Calculated properties

ZnRh$_2$La$_2$, (001)-oriented film, about 12 Å thick (on the ordered crystal's own axes) | LDA | E$_{vac}$ − E$_F$: 3.81 eV
TiSTe in R-3m, sheet, 1 layer | r2SCAN+D3(BJ) (remark: doubtful) | E$_{vac}$ − E$_F$: 4.71 eV
NiHfSi$_2$ (100) surface in P4/nmm, no. 129, 7.3 Å film | HSE | E$_{vac}$ − E$_F$: 4.30 eV
YCaTeSe (11$\bar{2}$0) surface in R3m, no. 160, 4.2 Å film | r2SCAN+rVV10 | E$_{vac}$ − E$_F$: 2.74 eV
Bi$_2$InTi$_5$ (101) surface in I4/mcm, no. 140, 12.0 Å film | HSE | E$_{vac}$ − E$_F$: 3.96 eV
Y5Bi4S in I4/m, (110) surface, 20.4 Å film | GGA-PBEsol | E$_{vac}$ − E$_F$: 3.94 eV
GaRuMg$_2$ (10$\bar{1}$0) surface in P6$_3$/mmc, no. 194, 7.5 Å film | HSE (remark: doubtful) | E$_{vac}$ − E$_F$: 3.38 eV
MoTa (100) surface in P4/nmm, no. 129, 9.6 Å film | vdW-DF3-opt1 | E$_{vac}$ − E$_F$: 4.13 eV
CuYP (11$\bar{2}$0) surface in P$\bar{6}$m2, no. 187, 11.7 Å film | HSE | E$_{vac}$ − E$_F$: 3.82 eV
Nb$_{10}$Ge$_7$ (11$\bar{2}$0) surface in P$\bar{3}$1m, no. 162, 7.8 Å film | HSE12s | E$_{vac}$ − E$_F$: 4.05 eV
NbZrSi (010) surface in Pnma, no. 62, 3.6 Å film | r²SCAN | E$_{vac}$ − E$_F$: 3.30 eV
WSi (101) surface in P4/nmm, no. 129, 11.0 Å film | MS2 | E$_{vac}$ − E$_F$: 4.77 eV
Ni7Al3 in C2/m, (010) surface, 5.4 Å film | optPBE-vdW | E$_{vac}$ − E$_F$: 4.85 eV
Cr$_2$Ti$_2$C$_3$ (001) surface in C2/m, no. 12, 4.8 Å film | GGA-PBEsol | E$_{vac}$ − E$_F$: 4.27 eV
Hf$_5$N$_4$ (10$\bar{1}$1) surface in R$\bar{3}$m, no. 166, 11.0 Å film | rev-vdW-DF2 | E$_{vac}$ − E$_F$: 4.05 eV
Ti3SiO in Cmcm, (110) surface, 11.9 Å film | BEEF-vdW | E$_{vac}$ − E$_F$: 3.84 eV
Zr$_6$GeBi$_2$ (10$\bar{1}$0) surface in P$\bar{6}$2m, no. 189, 19.8 Å film | LDA | E$_{vac}$ − E$_F$: 4.05 eV
NbZr$_3$HfN$_5$ (110) surface in I4mm, no. 107, 4.5 Å film | HSE | E$_{vac}$ − E$_F$: 2.50 eV
Fe2CoNi3 in P-3m1, (10-10) surface, 8.5 Å film | LDA | E$_{vac}$ − E$_F$: 4.97 eV
L12 Pd$_3$Mn (111) surface in Pm$\bar{3}$m, no. 221, 8.9 Å film | r²SCAN | E$_{vac}$ − E$_F$: 4.71 eV
HfTa2SnSe8 in P2/m, sheet, 2 layers | LDA | E$_{vac}$ − E$_F$: 5.47 eV
TlSr (110) surface in Pm$\bar{3}$m, no. 221, 11.4 Å film | r²SCAN | E$_{vac}$ − E$_F$: 2.91 eV
In$_3$NSb$_2$ (100) surface in I$\bar{4}$m2, no. 119, 4.2 Å film | r²SCAN | E$_{vac}$ − E$_F$: 4.51 eV
Mn$_2$V$_6$Ti (100) surface in C2/m, no. 12, 17.6 Å film | HSE | E$_{vac}$ − E$_F$: 3.92 eV
NiCuAl in Cmcm, (001) surface, 7.6 Å film | GGA-PBEsol | E$_{vac}$ − E$_F$: 4.80 eV
V8W in I4/mmm, (101) surface, 11.3 Å film | GGA-PBEsol | E$_{vac}$ − E$_F$: 3.96 eV
CuNb$_2$Si$_2$ (100) surface in Immm, no. 71, 7.3 Å film | r²SCAN | E$_{vac}$ − E$_F$: 4.32 eV
Sn$_2$VS$_6$ in R$\bar{3}$, no. 148, nanosheet, 2 layers | rVV10 | E$_{vac}$ − E$_F$: 6.20 eV
YCuBC in P4/nmm, (100) surface, 7.1 Å film | HISS | E$_{vac}$ − E$_F$: 3.24 eV
Al$_2$Pt, (311)-oriented film, about 7 Å thick, with Ni for the outermost Al | GGA-PBEsol | E$_{vac}$ − E$_F$: 4.30 eV
Ti$_3$Te, (111)-oriented film, about 7 Å thick, with Sn for the outermost Ti | HSEsol+SOC | E$_{vac}$ − E$_F$: 3.97 eV
Al$_3$RhMg$_3$Si$_2$ (10$\bar{1}$0) surface in P$\bar{6}$2m, no. 189, 17.4 Å film | HSE | E$_{vac}$ − E$_F$: 3.98 eV